DFT results

We ran Boltzmann equation in r2SCAN, with N's mass set to 35 on Nb3N2 [R-3c, No. 167] (temperature: 300, mass of: N, mass: 35.0) (remark: without scattering by electrons; metallic, and in good metals electrons carry most of the heat; the lattice part leaves out scattering by electrons, so may be too high) and found that its average lattice thermal conductivity at 300 K (BTE, r2SCAN) with the atomic mass of one element changed is 31.45 W/m·K, its r2SCAN Boltzmann-transport lattice thermal conductivity κ_l along the best-conducting direction at 300 K after mass substitution on one element is 31.57 W/m·K, its smallest principal component of the lattice thermal conductivity tensor at 300 K from the Boltzmann transport equation with r²SCAN and a modified mass for one element is 31.21 W/m·K, its r2SCAN-BTE phonon thermal conductivity anisotropy factor (highest/lowest direction) at 300 K after changing the atomic mass of one element is 1.01, its isotopically pure average lattice thermal conductivity at 300 K (r2SCAN, BTE, one element's mass changed) is 31.46 W/m·K and its lattice thermal conductivity along the a axis at 300 K from the Boltzmann transport equation in r2SCAN with the atomic mass of one element changed is 31.57 W/m·K. When Ga2CS [I-42d, No. 122] (temperature: 300, mass of: Ga, mass: 27.0) is calculated with Boltzmann equation in r2SCAN, with Ga's mass set to 27, the average lattice thermal conductivity at 300 K (BTE, r2SCAN) with the atomic mass of one element changed is 44.65 W/m·K, the r2SCAN Boltzmann-transport lattice thermal conductivity κ_l along the best-conducting direction at 300 K after mass substitution on one element is 50.92 W/m·K, the smallest principal component of the lattice thermal conductivity tensor at 300 K from the Boltzmann transport equation with r²SCAN and a modified mass for one element is 41.52 W/m·K, the r2SCAN-BTE phonon thermal conductivity anisotropy factor (highest/lowest direction) at 300 K after changing the atomic mass of one element is 1.23, the isotopically pure average lattice thermal conductivity at 300 K (r2SCAN, BTE, one element's mass changed) is 46.36 W/m·K and the r²SCAN BTE mode-averaged phonon linewidth normalized by frequency at 300 K with mass substitution on one element is 0.40 %. We ran Boltzmann equation in r2SCAN, with Mg's mass set to 200.6 on ordered Mg0.5Hg0.5Te [I-42d, No. 122] (temperature: 300, mass of: Mg, mass: 200.6) and found that its average lattice thermal conductivity at 300 K (BTE, r2SCAN) with the atomic mass of one element changed is 1.15 W/m·K, its r2SCAN Boltzmann-transport lattice thermal conductivity κ_l along the best-conducting direction at 300 K after mass substitution on one element is 1.18 W/m·K, its smallest principal component of the lattice thermal conductivity tensor at 300 K from the Boltzmann transport equation with r²SCAN and a modified mass for one element is 1.14 W/m·K, its r2SCAN-BTE phonon thermal conductivity anisotropy factor (highest/lowest direction) at 300 K after changing the atomic mass of one element is 1.03, its isotopically pure average lattice thermal conductivity at 300 K (r2SCAN, BTE, one element's mass changed) is 1.16 W/m·K and its r²SCAN BTE mode-averaged phonon linewidth normalized by frequency at 300 K with mass substitution on one element is 3.62 %. We ran Boltzmann equation in r2SCAN+rVV10, with Se's mass set to 197 on beta-gold monoselenide (temperature: 300, mass of: Se, mass: 197.0) (remark: without scattering by electrons) and found that its average lattice thermal conductivity at 300 K (BTE, r2SCAN) with the atomic mass of one element changed is 5.33 W/m·K, its r2SCAN Boltzmann-transport lattice thermal conductivity κ_l along the best-conducting direction at 300 K after mass substitution on one element is 9.93 W/m·K, its smallest principal component of the lattice thermal conductivity tensor at 300 K from the Boltzmann transport equation with r²SCAN and a modified mass for one element is 1.59 W/m·K, its r2SCAN-BTE phonon thermal conductivity anisotropy factor (highest/lowest direction) at 300 K after changing the atomic mass of one element is 6.23, its isotopically pure average lattice thermal conductivity at 300 K (r2SCAN, BTE, one element's mass changed) is 5.42 W/m·K and its lattice thermal conductivity along the a axis at 300 K from the Boltzmann transport equation in r2SCAN with the atomic mass of one element changed is 1.99 W/m·K. We ran Boltzmann equation in r2SCAN, with Ag's mass set to 63.5 on Al2Ag2TeS3 [C2, No. 5] (temperature: 300, mass of: Ag, mass: 63.5) and found that its average lattice thermal conductivity at 300 K (BTE, r2SCAN) with the atomic mass of one element changed is 0.95 W/m·K, its r2SCAN Boltzmann-transport lattice thermal conductivity κ_l along the best-conducting direction at 300 K after mass substitution on one element is 1.08 W/m·K, its smallest principal component of the lattice thermal conductivity tensor at 300 K from the Boltzmann transport equation with r²SCAN and a modified mass for one element is 0.88 W/m·K, its r2SCAN-BTE phonon thermal conductivity anisotropy factor (highest/lowest direction) at 300 K after changing the atomic mass of one element is 1.23, its isotopically pure average lattice thermal conductivity at 300 K (r2SCAN, BTE, one element's mass changed) is 0.96 W/m·K and its r²SCAN BTE mode-averaged phonon linewidth normalized by frequency at 300 K with mass substitution on one element is 5.02 %. We ran Boltzmann equation in r2SCAN, with N's mass set to 59 on spinel tin nitride [Fd-3m, No. 227] (temperature: 300, mass of: N, mass: 59.0) and found that its average lattice thermal conductivity at 300 K (BTE, r2SCAN) with the atomic mass of one element changed is 25.17 W/m·K, its r2SCAN Boltzmann-transport lattice thermal conductivity κ_l along the best-conducting direction at 300 K after mass substitution on one element is 25.17 W/m·K, its smallest principal component of the lattice thermal conductivity tensor at 300 K from the Boltzmann transport equation with r²SCAN and a modified mass for one element is 25.17 W/m·K, its r2SCAN-BTE phonon thermal conductivity anisotropy factor (highest/lowest direction) at 300 K after changing the atomic mass of one element is 1.00, its isotopically pure average lattice thermal conductivity at 300 K (r2SCAN, BTE, one element's mass changed) is 25.85 W/m·K and its r²SCAN BTE mode-averaged phonon linewidth normalized by frequency at 300 K with mass substitution on one element is 0.47 %. When HgMg2Te3 [Imm2, No. 44] (temperature: 300, mass of: Hg, mass: 112.4) is calculated with Boltzmann equation in r2SCAN+rVV10, with Hg's mass set to 112.4, the average lattice thermal conductivity at 300 K (BTE, r2SCAN) with the atomic mass of one element changed is 2.20 W/m·K, the r2SCAN Boltzmann-transport lattice thermal conductivity κ_l along the best-conducting direction at 300 K after mass substitution on one element is 2.68 W/m·K, the smallest principal component of the lattice thermal conductivity tensor at 300 K from the Boltzmann transport equation with r²SCAN and a modified mass for one element is 1.94 W/m·K, the r2SCAN-BTE phonon thermal conductivity anisotropy factor (highest/lowest direction) at 300 K after changing the atomic mass of one element is 1.38, the isotopically pure average lattice thermal conductivity at 300 K (r2SCAN, BTE, one element's mass changed) is 2.22 W/m·K and the r²SCAN BTE mode-averaged phonon linewidth normalized by frequency at 300 K with mass substitution on one element is 2.68 %. When Ca2BaO3 [P-3m1, No. 164] (temperature: 300, mass of: Ca, mass: 87.6) is calculated with Boltzmann equation in r2SCAN, with Ca's mass set to 87.6, the average lattice thermal conductivity at 300 K (BTE, r2SCAN) with the atomic mass of one element changed is 4.00 W/m·K, the r2SCAN Boltzmann-transport lattice thermal conductivity κ_l along the best-conducting direction at 300 K after mass substitution on one element is 4.30 W/m·K, the smallest principal component of the lattice thermal conductivity tensor at 300 K from the Boltzmann transport equation with r²SCAN and a modified mass for one element is 3.85 W/m·K, the r2SCAN-BTE phonon thermal conductivity anisotropy factor (highest/lowest direction) at 300 K after changing the atomic mass of one element is 1.12, the isotopically pure average lattice thermal conductivity at 300 K (r2SCAN, BTE, one element's mass changed) is 4.02 W/m·K and the r²SCAN BTE mode-averaged phonon linewidth normalized by frequency at 300 K with mass substitution on one element is 4.18 %. We ran Boltzmann equation in r2SCAN, with Sr's mass set to 164.5 on Ag2Sr5O8 [I4/mmm, No. 139] (temperature: 300, mass of: Sr, mass: 164.5) and found that its average lattice thermal conductivity at 300 K (BTE, r2SCAN) with the atomic mass of one element changed is 3.94 W/m·K, its r2SCAN Boltzmann-transport lattice thermal conductivity κ_l along the best-conducting direction at 300 K after mass substitution on one element is 4.71 W/m·K, its smallest principal component of the lattice thermal conductivity tensor at 300 K from the Boltzmann transport equation with r²SCAN and a modified mass for one element is 3.55 W/m·K, its r2SCAN-BTE phonon thermal conductivity anisotropy factor (highest/lowest direction) at 300 K after changing the atomic mass of one element is 1.33, its isotopically pure average lattice thermal conductivity at 300 K (r2SCAN, BTE, one element's mass changed) is 3.95 W/m·K and its r²SCAN BTE mode-averaged phonon linewidth normalized by frequency at 300 K with mass substitution on one element is 2.64 %. We ran Boltzmann equation in r2SCAN, with Nb's mass set to 180.9 on Nb4SrO10 [P1, No. 1] (temperature: 300, mass of: Nb, mass: 180.9) and found that its average lattice thermal conductivity at 300 K (BTE, r2SCAN) with the atomic mass of one element changed is 3.43 W/m·K, its r2SCAN Boltzmann-transport lattice thermal conductivity κ_l along the best-conducting direction at 300 K after mass substitution on one element is 4.04 W/m·K, its smallest principal component of the lattice thermal conductivity tensor at 300 K from the Boltzmann transport equation with r²SCAN and a modified mass for one element is 2.56 W/m·K, its r2SCAN-BTE phonon thermal conductivity anisotropy factor (highest/lowest direction) at 300 K after changing the atomic mass of one element is 1.58, its isotopically pure average lattice thermal conductivity at 300 K (r2SCAN, BTE, one element's mass changed) is 3.43 W/m·K and its r²SCAN BTE mode-averaged phonon linewidth normalized by frequency at 300 K with mass substitution on one element is 2.30 %. We ran Boltzmann equation in r2SCAN, with Na's mass set to 137.3 on Na3Si3N5 [P-1, No. 2] (temperature: 300, mass of: Na, mass: 137.3) and found that its average lattice thermal conductivity at 300 K (BTE, r2SCAN) with the atomic mass of one element changed is 3.83 W/m·K, its r2SCAN Boltzmann-transport lattice thermal conductivity κ_l along the best-conducting direction at 300 K after mass substitution on one element is 4.48 W/m·K, its smallest principal component of the lattice thermal conductivity tensor at 300 K from the Boltzmann transport equation with r²SCAN and a modified mass for one element is 2.83 W/m·K, its r2SCAN-BTE phonon thermal conductivity anisotropy factor (highest/lowest direction) at 300 K after changing the atomic mass of one element is 1.58, its isotopically pure average lattice thermal conductivity at 300 K (r2SCAN, BTE, one element's mass changed) is 3.86 W/m·K and its r²SCAN BTE mode-averaged phonon linewidth normalized by frequency at 300 K with mass substitution on one element is 1.35 %. When chalcopyrite zinc silicon arsenide [I-42d, No. 122] (temperature: 300, mass of: Zn, mass: 9.0) is calculated with Boltzmann equation in r2SCAN, with Zn's mass set to 9, the average lattice thermal conductivity at 300 K (BTE, r2SCAN) with the atomic mass of one element changed is 66.26 W/m·K, the r2SCAN Boltzmann-transport lattice thermal conductivity κ_l along the best-conducting direction at 300 K after mass substitution on one element is 69.47 W/m·K, the smallest principal component of the lattice thermal conductivity tensor at 300 K from the Boltzmann transport equation with r²SCAN and a modified mass for one element is 64.66 W/m·K, the r2SCAN-BTE phonon thermal conductivity anisotropy factor (highest/lowest direction) at 300 K after changing the atomic mass of one element is 1.07, the isotopically pure average lattice thermal conductivity at 300 K (r2SCAN, BTE, one element's mass changed) is 66.98 W/m·K and the r²SCAN BTE mode-averaged phonon linewidth normalized by frequency at 300 K with mass substitution on one element is 0.30 %. We ran Boltzmann equation in r2SCAN, with Bi's mass set to 59 on BiNiO5As [P-1, No. 2] (temperature: 300, mass of: Bi, mass: 59.0) (remark: without scattering by spins) and found that its average lattice thermal conductivity at 300 K (BTE, r2SCAN) with the atomic mass of one element changed is 5.97 W/m·K, its r2SCAN Boltzmann-transport lattice thermal conductivity κ_l along the best-conducting direction at 300 K after mass substitution on one element is 7.08 W/m·K, its smallest principal component of the lattice thermal conductivity tensor at 300 K from the Boltzmann transport equation with r²SCAN and a modified mass for one element is 4.54 W/m·K, its r2SCAN-BTE phonon thermal conductivity anisotropy factor (highest/lowest direction) at 300 K after changing the atomic mass of one element is 1.56, its isotopically pure average lattice thermal conductivity at 300 K (r2SCAN, BTE, one element's mass changed) is 5.98 W/m·K and its lattice thermal conductivity along the a axis at 300 K from the Boltzmann transport equation in r2SCAN with the atomic mass of one element changed is 6.75 W/m·K. We ran Boltzmann equation in r2SCAN, with Cd's mass set to 24.3 on chalcopyrite cadmium germanium phosphide [I-42d, No. 122] (temperature: 300, mass of: Cd, mass: 24.3) and found that its average lattice thermal conductivity at 300 K (BTE, r2SCAN) with the atomic mass of one element changed is 23.55 W/m·K, its r2SCAN Boltzmann-transport lattice thermal conductivity κ_l along the best-conducting direction at 300 K after mass substitution on one element is 25.27 W/m·K, its smallest principal component of the lattice thermal conductivity tensor at 300 K from the Boltzmann transport equation with r²SCAN and a modified mass for one element is 22.69 W/m·K, its r2SCAN-BTE phonon thermal conductivity anisotropy factor (highest/lowest direction) at 300 K after changing the atomic mass of one element is 1.11, its isotopically pure average lattice thermal conductivity at 300 K (r2SCAN, BTE, one element's mass changed) is 24.56 W/m·K and its r²SCAN BTE mode-averaged phonon linewidth normalized by frequency at 300 K with mass substitution on one element is 1.08 %. We ran Boltzmann equation in r2SCAN, with Hf's mass set to 118.7 on Ca3Hf2O7 [Cmc21] (temperature: 300, grain: 20, mass of: Hf, mass: 118.7) and found that its average lattice thermal conductivity at 300 K (BTE, r2SCAN) with the atomic mass of one element changed is 3.98 W/m·K, its r2SCAN Boltzmann-transport lattice thermal conductivity κ_l along the best-conducting direction at 300 K after mass substitution on one element is 4.29 W/m·K, its smallest principal component of the lattice thermal conductivity tensor at 300 K from the Boltzmann transport equation with r²SCAN and a modified mass for one element is 3.51 W/m·K, its r2SCAN-BTE phonon thermal conductivity anisotropy factor (highest/lowest direction) at 300 K after changing the atomic mass of one element is 1.22, its isotopically pure average lattice thermal conductivity at 300 K (r2SCAN, BTE, one element's mass changed) is 3.99 W/m·K and its r²SCAN BTE mode-averaged phonon linewidth normalized by frequency at 300 K with mass substitution on one element is 2.20 %. When In2MoO6 [P42/mnm] (temperature: 300, mass of: In, mass: 69.7) is calculated with Boltzmann equation in r2SCAN, with In's mass set to 69.7, the average lattice thermal conductivity at 300 K (BTE, r2SCAN) with the atomic mass of one element changed is 8.39 W/m·K, the r2SCAN Boltzmann-transport lattice thermal conductivity κ_l along the best-conducting direction at 300 K after mass substitution on one element is 8.63 W/m·K, the smallest principal component of the lattice thermal conductivity tensor at 300 K from the Boltzmann transport equation with r²SCAN and a modified mass for one element is 7.91 W/m·K, the r2SCAN-BTE phonon thermal conductivity anisotropy factor (highest/lowest direction) at 300 K after changing the atomic mass of one element is 1.09, the isotopically pure average lattice thermal conductivity at 300 K (r2SCAN, BTE, one element's mass changed) is 8.49 W/m·K and the r²SCAN BTE mode-averaged phonon linewidth normalized by frequency at 300 K with mass substitution on one element is 3.24 %. When SiAsSe [P-1, No. 2] (temperature: 300, mass of: Se, mass: 32.1) is calculated with Boltzmann equation in r2SCAN+rVV10, with Se's mass set to 32.1, the average lattice thermal conductivity at 300 K (BTE, r2SCAN) with the atomic mass of one element changed is 7.51 W/m·K, the r2SCAN Boltzmann-transport lattice thermal conductivity κ_l along the best-conducting direction at 300 K after mass substitution on one element is 14.34 W/m·K, the smallest principal component of the lattice thermal conductivity tensor at 300 K from the Boltzmann transport equation with r²SCAN and a modified mass for one element is 1.34 W/m·K, the r2SCAN-BTE phonon thermal conductivity anisotropy factor (highest/lowest direction) at 300 K after changing the atomic mass of one element is 10.69, the isotopically pure average lattice thermal conductivity at 300 K (r2SCAN, BTE, one element's mass changed) is 7.60 W/m·K and the r²SCAN BTE mode-averaged phonon linewidth normalized by frequency at 300 K with mass substitution on one element is 0.94 %. We ran Boltzmann equation in r2SCAN, with P's mass set to 74.9 on Sr3BO3P [P6_3/mmc, No. 194] (temperature: 300, mass of: P, mass: 74.9) and found that its average lattice thermal conductivity at 300 K (BTE, r2SCAN) with the atomic mass of one element changed is 2.71 W/m·K, its r2SCAN Boltzmann-transport lattice thermal conductivity κ_l along the best-conducting direction at 300 K after mass substitution on one element is 2.79 W/m·K, its smallest principal component of the lattice thermal conductivity tensor at 300 K from the Boltzmann transport equation with r²SCAN and a modified mass for one element is 2.56 W/m·K, its r2SCAN-BTE phonon thermal conductivity anisotropy factor (highest/lowest direction) at 300 K after changing the atomic mass of one element is 1.09, its isotopically pure average lattice thermal conductivity at 300 K (r2SCAN, BTE, one element's mass changed) is 2.77 W/m·K and its r²SCAN BTE mode-averaged phonon linewidth normalized by frequency at 300 K with mass substitution on one element is 2.20 %. When Ta2Sr4O9 [P-3c1, No. 165] (temperature: 300, mass of: Sr, mass: 24.3) is calculated with Boltzmann equation in r2SCAN, with Sr's mass set to 24.3, the average lattice thermal conductivity at 300 K (BTE, r2SCAN) with the atomic mass of one element changed is 2.71 W/m·K, the r2SCAN Boltzmann-transport lattice thermal conductivity κ_l along the best-conducting direction at 300 K after mass substitution on one element is 2.89 W/m·K, the smallest principal component of the lattice thermal conductivity tensor at 300 K from the Boltzmann transport equation with r²SCAN and a modified mass for one element is 2.61 W/m·K, the r2SCAN-BTE phonon thermal conductivity anisotropy factor (highest/lowest direction) at 300 K after changing the atomic mass of one element is 1.11, the isotopically pure average lattice thermal conductivity at 300 K (r2SCAN, BTE, one element's mass changed) is 2.74 W/m·K and the r²SCAN BTE mode-averaged phonon linewidth normalized by frequency at 300 K with mass substitution on one element is 3.51 %. We ran Boltzmann equation in r2SCAN, with Al's mass set to 87.6 on monoclinic AlNbO4 [C2/m] (temperature: 300, mass of: Al, mass: 87.6) and found that its average lattice thermal conductivity at 300 K (BTE, r2SCAN) with the atomic mass of one element changed is 14.36 W/m·K, its r2SCAN Boltzmann-transport lattice thermal conductivity κ_l along the best-conducting direction at 300 K after mass substitution on one element is 16.57 W/m·K, its smallest principal component of the lattice thermal conductivity tensor at 300 K from the Boltzmann transport equation with r²SCAN and a modified mass for one element is 12.37 W/m·K, its r2SCAN-BTE phonon thermal conductivity anisotropy factor (highest/lowest direction) at 300 K after changing the atomic mass of one element is 1.34, its isotopically pure average lattice thermal conductivity at 300 K (r2SCAN, BTE, one element's mass changed) is 14.37 W/m·K and its r²SCAN BTE mode-averaged phonon linewidth normalized by frequency at 300 K with mass substitution on one element is 1.37 %. When MgHgZn2Se4 [I-42m] (temperature: 300, mass of: Hg, mass: 112.4) is calculated with Boltzmann equation in r2SCAN+rVV10, with Hg's mass set to 112.4, the average lattice thermal conductivity at 300 K (BTE, r2SCAN) with the atomic mass of one element changed is 2.97 W/m·K, the r2SCAN Boltzmann-transport lattice thermal conductivity κ_l along the best-conducting direction at 300 K after mass substitution on one element is 3.22 W/m·K, the smallest principal component of the lattice thermal conductivity tensor at 300 K from the Boltzmann transport equation with r²SCAN and a modified mass for one element is 2.47 W/m·K, the r2SCAN-BTE phonon thermal conductivity anisotropy factor (highest/lowest direction) at 300 K after changing the atomic mass of one element is 1.30, the isotopically pure average lattice thermal conductivity at 300 K (r2SCAN, BTE, one element's mass changed) is 3.03 W/m·K and the r²SCAN BTE mode-averaged phonon linewidth normalized by frequency at 300 K with mass substitution on one element is 2.06 %. When Gd3FeO6 [Cmc21] (temperature: 300, mass of: Gd, mass: 89.0) is calculated with Boltzmann equation in r2SCAN, with Gd's mass set to 89 (remark: without scattering by spins), the average lattice thermal conductivity at 300 K (BTE, r2SCAN) with the atomic mass of one element changed is 4.92 W/m·K, the r2SCAN Boltzmann-transport lattice thermal conductivity κ_l along the best-conducting direction at 300 K after mass substitution on one element is 6.27 W/m·K, the smallest principal component of the lattice thermal conductivity tensor at 300 K from the Boltzmann transport equation with r²SCAN and a modified mass for one element is 3.81 W/m·K, the r2SCAN-BTE phonon thermal conductivity anisotropy factor (highest/lowest direction) at 300 K after changing the atomic mass of one element is 1.64, the isotopically pure average lattice thermal conductivity at 300 K (r2SCAN, BTE, one element's mass changed) is 4.93 W/m·K and the lattice thermal conductivity along the a axis at 300 K from the Boltzmann transport equation in r2SCAN with the atomic mass of one element changed is 4.68 W/m·K. When ordered Sc1.5In0.5N [P6_3/mmc, No. 194] (temperature: 300, mass of: In, mass: 45.0) is calculated with Boltzmann equation in r2SCAN, with In's mass set to 45 (remark: without scattering by electrons; metallic, and in good metals electrons carry most of the heat; the lattice part leaves out scattering by electrons, so may be too high), the average lattice thermal conductivity at 300 K (BTE, r2SCAN) with the atomic mass of one element changed is 15.29 W/m·K, the r2SCAN Boltzmann-transport lattice thermal conductivity κ_l along the best-conducting direction at 300 K after mass substitution on one element is 19.38 W/m·K, the smallest principal component of the lattice thermal conductivity tensor at 300 K from the Boltzmann transport equation with r²SCAN and a modified mass for one element is 7.11 W/m·K, the r2SCAN-BTE phonon thermal conductivity anisotropy factor (highest/lowest direction) at 300 K after changing the atomic mass of one element is 2.72, the isotopically pure average lattice thermal conductivity at 300 K (r2SCAN, BTE, one element's mass changed) is 15.31 W/m·K and the lattice thermal conductivity along the a axis at 300 K from the Boltzmann transport equation in r2SCAN with the atomic mass of one element changed is 19.38 W/m·K. We ran Boltzmann equation in r2SCAN+rVV10, with Cd's mass set to 65.4 on CdSiSb2 [I-42d, No. 122] (temperature: 300, mass of: Cd, mass: 65.4) and found that its average lattice thermal conductivity at 300 K (BTE, r2SCAN) with the atomic mass of one element changed is 8.05 W/m·K, its r2SCAN Boltzmann-transport lattice thermal conductivity κ_l along the best-conducting direction at 300 K after mass substitution on one element is 8.32 W/m·K, its smallest principal component of the lattice thermal conductivity tensor at 300 K from the Boltzmann transport equation with r²SCAN and a modified mass for one element is 7.53 W/m·K, its r2SCAN-BTE phonon thermal conductivity anisotropy factor (highest/lowest direction) at 300 K after changing the atomic mass of one element is 1.10, its isotopically pure average lattice thermal conductivity at 300 K (r2SCAN, BTE, one element's mass changed) is 8.16 W/m·K and its r²SCAN BTE mode-averaged phonon linewidth normalized by frequency at 300 K with mass substitution on one element is 0.85 %.